MoVSe2Te2 (space group P-6m2), Ta on the vanadium site, 1 in 4 by HSE06+D3(BJ) -> net magnetic moment of the simulation cell (spin only) 4.051 μB, largest atomic spin magnetic moment 1.579 μB